DFT results

Mg3Ti3O2N4 (space group P-3m1) by DFT-r2SCAN -> minimum plasma energy over polarizations 0.15 eV, median-to-maximum ratio of the plasma frequencies along the three principal axes 1, solar absorptance αs (flat surface) 53 %, visible light transmittance of a film 10 nm thick 82 %, −ε′/ε″ (633 nm) 0.00, spectral reflectance at 633 nm 17 %